DFT results

According to BEEF-vdW on rescaled rev-vdW-DF2 geometries, substitutional In at the Ta site 1.3 Å below the Al-terminated Al3Ta(110) surface (In moves off-site on relaxation) (remark: the same calculation in rev-vdW-DF2 missed its lab check on pure metals) has a substitutional impurity formation energy (μ_In set by gaseous InH3 minus 3/2 H2, μ_Ta by bulk solid Ta) of -0.42 eV and an energy of segregation from the corresponding site 4.0 Å deep to this site (negative if favorable) of -1.12 eV. At the HSE06 on r2SCAN geometries level, an In atom (bonded to 6 O at 2.06 to 2.31 Å) in amorphous indium gallium zinc oxide with an atomic ratio of In:Ga:Zn = 3:1:1 (quenched, defect-free, sample ID 2) (remark: such values missed their lab check, which had only other elements; a learned potential made the glass) shows a ¹¹⁵In quadrupolar coupling constant C_Q of 87 MHz.